A Cl atom (bonded to 2 Hf of the surface) of reacted WCl6 (split into Cl5W (on Hf and O) and Cl (on Hf)) on pristine monoclinic HfO$_{2}$(-111) (coverage 0.76 per nm²) was studied in r2SCAN+rVV10 (remark: other products may be lower), where its smallest r(Cl–Hf) to a substrate atom equals 2.54 Å, its distance from Cl to the farthest surface Hf atom bonded to it equals 2.65 Å and its vertical distance above the highest heavy atom of the adsorbate-free surface equals 0.6 Å.
A Rh atom occupying a Zr lattice site in monoclinic O$_{2}$Zr (space group No. 14) (charge +2, spin 3/2, about C1 symmetry, nucleus: O with 3 Zr at 2.18 to 2.25 Å and 1 O at 2.49 Å, 2.87 Å from the atom with the most spin) was studied in r2SCAN on HSE06 geometries (remark: a lower, rearranged state exists; in a test radical the isotropic part was over 25% off the all-electron value), where its ¹⁷O isotropic hyperfine coupling constant equals -28.8 MHz and its axial component of the ¹⁷O hyperfine tensor, (A∥ − A$_{iso}$)/2 equals -35.6 MHz.
Within DFT-r2SCAN, an In atom (bonded to 6 O at 2.09 to 2.40 Å) in amorphous ternary oxide containing indium and zinc in a mole ratio of 2 to 1 (defect-free, quenched sample 5) (remark: such values missed their lab check, which had only other elements; a learned potential made the glass) is found to have a nuclear quadrupole interaction constant C_Q(¹¹⁵In) of 166 MHz and a η (EFG) of 0.16.
Sn at the Σ3 (111)[1-10] symmetric tilt grain boundary (coherent twin) in fcc Rh (1.33 solute atoms per nm²) was studied in DFT-PBEsol (remark: the same calculation in r2SCAN missed its lab check; the solute's site lies off the boundary plane), where its minimum segregation energy over all sites, relative to the most stable bulk Rh site (negative if bound) equals -0.04 eV.